Computed values

Y2Cu2In [P4/mbm] by DFT (r2SCAN) -> shear modulus 33.3 GPa, Young's modulus 87.3 GPa
Co₈Mn₇CrS₁₆ [P4̄, #81] by DFT (r2SCAN) -> shear modulus 22 GPa, Young's modulus 60 GPa
Cs₂Rh₄SiAs₃ [Amm2, #38] by DFT (r2SCAN) -> shear modulus 33 GPa, Young's modulus 82 GPa
BaVO3 [Pm-3m] by DFT (r2SCAN) -> shear modulus 109 GPa, Young's modulus 274 GPa
TaNb₂Re₃ [Pm, #6] by DFT (r2SCAN) -> shear modulus 105 GPa, Young's modulus 281 GPa
RhBi₂ [P2₁/c, #14] by DFT (r2SCAN) -> shear modulus 44 GPa, Young's modulus 115 GPa
Be₂C [Fm3̄m, #225] by DFT (r2SCAN) -> shear modulus 243 GPa, Young's modulus 523 GPa; vs experiment: Young's modulus 314.4 GPa (CaF2 type)
Mg₄As₂Te [R3̄m, #166] by DFT (r2SCAN) -> shear modulus 13 GPa, Young's modulus 35 GPa
HPO₃ [P2₁, #4] by r²SCAN+U+rVV10 -> shear modulus 21 GPa, Young's modulus 49 GPa
Ca₂Pb₃O₈ [C2/m, #12] by DFT (r2SCAN) -> shear modulus 38 GPa, Young's modulus 101 GPa
Mg₄ThN₄ [I4/m, #87] by DFT (r2SCAN) -> shear modulus 57 GPa, Young's modulus 151 GPa
NbVB₃ [Cmcm, #63] by DFT (r2SCAN) -> shear modulus 232 GPa, Young's modulus 550 GPa
Ca₂PdC₆ [P6̄m2, #187] by DFT (r2SCAN) -> shear modulus 64 GPa, Young's modulus 159 GPa
GaAlN₂ [F4̄3m, #216] by DFT (r2SCAN) -> shear modulus 121 GPa, Young's modulus 303 GPa
Ba₅Ta₄O₁₅ [P3̄m1, #164] by DFT (r2SCAN) -> shear modulus 68 GPa, Young's modulus 172 GPa
NiHfO₃ [R3̄, #148] by r²SCAN+U -> shear modulus 77 GPa, Young's modulus 203 GPa
TaGa₂Al [I4̄m2, #119] by r²SCAN+rVV10 -> shear modulus 107 GPa, Young's modulus 260 GPa
CaMgCdTe₃ [Cc, #9] by r²SCAN+rVV10 -> shear modulus 7 GPa, Young's modulus 20 GPa
Na₅InC₁₂(BH₄)₂ [P2₁/m, #11] by r²SCAN+rVV10 -> shear modulus 44 GPa, Young's modulus 107 GPa
ZnBe3Se3S [Pmn21] by r²SCAN+rVV10 -> shear modulus 50 GPa, Young's modulus 124 GPa
LaRh₆As₄ [P6̄m2, #187] by DFT (r2SCAN) -> shear modulus 57 GPa, Young's modulus 155 GPa
Y₂Zr₄C₃N₃ [P3̄m1, #164] by DFT (r2SCAN) -> shear modulus 161 GPa, Young's modulus 385 GPa
Hf₂BN [R3̄m, #166] by DFT (r2SCAN) -> shear modulus 169 GPa, Young's modulus 409 GPa
Ba2CdHfO5 [Ima2] by DFT (r2SCAN) -> shear modulus 51 GPa, Young's modulus 133 GPa